Calculated properties

| Compound | Symmetry | measured | Method | Shear modulus [GPa] | Elastic modulus (E) [GPa] | Poisson ratio | Crystallographic density Dx [g/cm³] | Bulk modulus (K) [GPa] | Ranganathan–Ostoja-Starzewski anisotropy index |
|---|---|---|---|---|---|---|---|---|---|
| brookite (TiO2) | - | density 4 g/cm³ (brookite); TiO2 (phase not stated): shear modulus 115 GPa; TiO2 (rutile, P42/mnm): Young's modulus 283 GPa (ceramic), Poisson's ratio 0.27 (ceramic, fully dense), bulk modulus 213.6 GPa (single crystal, 298 K, isothermal, ultrasonic) | r2SCAN | 89.7 | 236 | 0.32 | 4.12 | 216 | 0.15 |
| VWO4 | Pna21 | - | r2SCAN+U | 114 | 294 | 0.29 | 7.77 | 233 | 0.72 |
| Ti4SnSiN2 | P-6m2 | - | r2SCAN | 93.5 | 237 | 0.27 | 5.73 | 170 | 0.29 |
| ScNi3 | R-3m | - | r2SCAN | 71.6 | 188 | 0.31 | 7.12 | 167 | 0.27 |
| La3Mg3Zn8 | Immm | - | r2SCAN | 30.8 | 78.9 | 0.28 | 5.72 | 60.1 | 0.57 |
| Ni7Al | Fm-3m | - | r2SCAN | 97.9 | 252 | 0.29 | 8.45 | 195 | 1.1 |
| VMnCoIr | Pmmm | - | r2SCAN | 105 | 272 | 0.29 | 11.3 | 218 | 1.0 |
| LiPdCl4 | P-1 | - | r2SCAN+rVV10 | 12.4 | 31.5 | 0.27 | 3.38 | 21.0 | 1.7 |
| VRhPtZn | P4mm | - | r2SCAN | 98.8 | 256 | 0.30 | 12.4 | 209 | 0.48 |
| PrCoGe2 | Cmcm | - | r2SCAN | 52.8 | 134 | 0.27 | 7.62 | 95.5 | 0.18 |
| Gd3NbO7 | P-1 | - | r2SCAN | 80.9 | 208 | 0.28 | 7.43 | 158 | 0.18 |
| ZrRu6Ga5 | Cmmm | - | r2SCAN | 98.4 | 256 | 0.30 | 10.3 | 216 | 0.08 |
| TaV5Mn6 | Cmmm | - | r2SCAN | 74.3 | 175 | 0.18 | 7.86 | 91.5 | 0.02 |
| TaNi4Au | F-43m | - | r2SCAN | 107 | 280 | 0.31 | 13.7 | 241 | 0.07 |
| Ir5Ge7 | I4mm | - | r2SCAN | 66.9 | 179 | 0.34 | 12.3 | 187 | 0.76 |
| V7Ru | I4/mmm | - | r2SCAN | 49.9 | 139 | 0.39 | 7.22 | 216 | 1.5 |
| La8RhIrPt2 | P2/m | - | r2SCAN | 9.7 | 25.8 | 0.34 | 7.49 | 13.6 | 10 |
| CaCuP2O7 | P2_1/c | - | r2SCAN | 42.7 | 108 | 0.26 | 3.56 | 72.2 | 0.44 |
| Nd2Zn6Ge3 | P-62m | - | r2SCAN | 58.0 | 142 | 0.22 | 7.32 | 85.9 | 0.00 |
| NiRhP | P-62m | - | r2SCAN | 56.0 | 155 | 0.39 | 9.01 | 227 | 1.1 |
| BaZnO2 | Pnma | - | r2SCAN | 32.8 | 86.5 | 0.32 | 5.97 | 78.1 | 0.18 |
| C14H14CoN2O8 | P-1 | - | r2SCAN+rVV10 | 13.0 | 34.1 | 0.31 | 1.94 | 18.6 | 8.7 |
| Ca5BiP2 | I4/mcm | - | r2SCAN+rVV10 | 34.1 | 81.3 | 0.19 | 3.61 | 43.8 | 0.09 |
| Ag3PtF7 | Cm | - | r2SCAN | 10.1 | 28.2 | 0.40 | 6.80 | 47.3 | 2.4 |